At the PBEsol level, K3CrO8 (space group I-42m) shows a largest spin moment on one atom of 0.984 μB.

According to MACE-MPA-0 (machine-learned potential), the orthorhombic SrNbO3(001) surface (t_film = 11.3 Å) has a surface energy of 1.09 J/m².

According to LAK, a P atom occupying a Ge lattice site (PGe) in ordered Ge0.125Si0.875 (space group Pmn21) (1 out of 4) (remark: doubtful: it includes the strain energy of another functional's geometry) has a substitution energy of 0.48 eV.

According to r²SCAN, the Hf3NbN4(11-20) surface (space group R-3m) (t_film = 7.9 Å) has a surface energy of 2.75 J/m².

According to HSEsol, the PtSnTe(100) surface (space group Pca21) (t_film = 6.5 Å) (remark: doubtful) has an electron affinity of 4.34 eV.

According to LDA, a Pd atom occupying an Ag lattice site (PdAg) in MnAu2Ag (space group I-4m2) (1 out of 9) (remark: doubtful: it includes the strain energy of another functional's geometry) has a substitution energy of -0.62 eV.

According to PBEsol, I substituting for Se (3-fold site) in CuBSe2 (space group C2/m) (1 in 16) has a substitution energy of 0.22 eV.

At the HSE06 level, scandium digermanide (space group Cmcm) (remark: doubtful: it includes the strain energy of another functional's geometry) shows a formation energy of -0.59 eV per atom.

According to PBEsol, ordered TaMo0.5W0.5Ir3Co3 (space group Imm2) has a formation energy of -0.33 eV per atom.

According to MACE-MPA-0+D3(BJ) (machine-learned potential), a neutral Ge vacancy defect (VGe) in lutetium pyrogermanate (space group C2/m) (relative to the pure elements, supercell of 33 atoms) has a formation energy of 11.93 eV.

At the HISS level, the (010) surface of InGa3N3As (space group Cm) (3.5 Å film) shows an ionization energy of 6.31 eV.

According to r²SCAN, a neutral C vacancy defect (VC) in GeSiC (space group P-3m1) (24-atom simulation cell) (remark: doubtful: the result may have an error that comes from the set-up or the analysis) has a mean outward shift of the defect site's first shell of neighbours of 0.168 Å.

At the SevenNet-l3i5 (machine-learned potential) level, the TiV2Si6(001) surface (space group C222) (t_film = 6.4 Å) shows a surface energy of 2.06 J/m².

In the lab, undoped MgO (Fm-3m) shows a band gap of 7.77 eV. At the MS-PBEl level, a Be atom occupying a Mg lattice site (BeMg) in rocksalt magnesium oxide (1 out of 27) shows a theoretical widest gap near the Fermi level of 4.958 eV and a theoretical gap between filled and empty levels of 4.958 eV.

According to optB88-vdW, Sc3Rh2PdGa3 (space group P-62m) (remark: doubtful) has a density of states within about 0.2 eV of the Fermi level of 0.658 states/eV per atom.

According to r²SCAN, Cd3Zn3Se5Te (space group Cm) has an electron effective mass of 0.10 electron masses.

According to PBEsol, the (010) surface of SrRu2Ge2 (space group Fddd) (7.8 Å film) has a surface energy of 1.71 J/m².

According to DD-r²SCANH, a neutral S vacancy defect (VS) (site 1 of 3) in PbSn2S3 (space group P-1) (36-atom simulation cell) has a theoretical widest gap near the Fermi level of 1.553 eV and a theoretical gap between filled and empty levels of 1.553 eV.

According to PBEsol, a N atom occupying a S lattice site (NS) (6-fold site) in Sr3MgY3S8 (space group R-3m) (1 out of 16) has a density of states within about 0.4 eV of the Fermi level of 0.138 states/eV per atom.

According to PET-OMAD-S (machine-learned potential), a neutral In vacancy defect (VIn) in ordered ZrPdAgIn0.5Al0.5 (space group P-4m2) (relative to the pure elements, supercell of 32 atoms) has a formation energy of 2.52 eV.

According to r²SCAN, a Ge atom occupying an As lattice site (GeAs) in In3P2As (space group Pmm2) (1 out of 4) has a lattice constant a of 4.168 Å, a lattice constant b of 12.70 Å, a lattice constant c of 6.037 Å, a mean distance from the doped site to its 4 nearest neighbours of 2.612 Å and a change in volume per atom of 0.089 %.

According to r²SCAN, neutral antisite Al on the Pt sublattice (AlPt) in Rh2PtAl (space group I-4m2) (relative to the pure elements, supercell of 32 atoms) has a formation energy of -1.12 eV.

Measurements on bulk HfN (Fm-3m) find a band gap of 0 eV (a metal, no gap). According to HSE06, the (10-10) surface of HfN (space group P63/mmc) (8.1 Å film) has a theoretical band gap of 0.00 eV.

At the r²SCAN level, a (001) slab of marrite (AgPbAsS3) (t_film = 10.8 Å) shows an electron affinity of 3.71 eV.

At the r²SCAN level, the (100) surface of NbCoAl (space group Pnma) (12.1 Å film) shows a surface energy of 2.54 J/m².

At the r²SCAN level, the BaRuPtO6(11-20) surface (space group P312) (t_film = 10.5 Å) shows an ionization energy of 5.64 eV.

At the mBEEF level, a neutral Se vacancy defect (VSe) (next to 3 Hf) in Hf2SnSe6 (space group C2/m) (relative to the pure elements, supercell of 27 atoms) (remark: doubtful: it includes the strain energy of another functional's geometry) shows a formation energy of 2.19 eV.

According to HSE06, a S atom occupying an O lattice site (SO) in SrRuOsO6 (space group P312) (doped with 16.7% sulfur) (remark: doubtful) has a theoretical widest gap near the Fermi level of 1.161 eV, a theoretical gap between filled and empty levels of 1.161 eV, a net spin moment of the cell of 0.000 μB and a largest spin moment on one atom of 1.957 μB.

At the LDA level, the Pd5Ag2(001) surface (space group C2/c) (t_film = 10.7 Å) shows a work function of 4.95 eV.

At the r²SCAN level, neutral antisite Cu on the Ga sublattice (CuGa) in CuGaSn2O6 (space group R3) (40-atom simulation cell) shows a mean outward shift of the defect site's first shell of neighbours of 0.110 Å and a largest shift of a host atom of 0.212 Å.

According to PBEsol+D3(BJ), the AuAsO4(100) surface (space group I-4) (t_film = 12.1 Å) (remark: doubtful: it includes the strain energy of another functional's geometry) has a surface energy of 0.48 J/m².

At the r²SCAN level, an O atom occupying a N lattice site (ON) in Fe7GaN2 (space group Fm-3m) (1 out of 8) shows a density of states within about 0.4 eV of the Fermi level of 0.693 states/eV per atom, a spin polarisation near the Fermi level of -70.33 %, a net spin moment of the cell of 67.24 μB and a largest spin moment on one atom of 3.080 μB.